crystal  symmetry  experiment  functional  remark  net magnetic moment [μB/atom]
Rb2KVF6  P21/c, #14  -  r2SCAN+U  the magnetic order is undecided  0.20
Sr2FeMoO6  I4/mmm  saturation moment per atom 0.3 μB (double perovskite, polycrystal, reduced by Fe/Mo antisite disorder)  r2SCAN+U  the magnetic order is undecided  0.40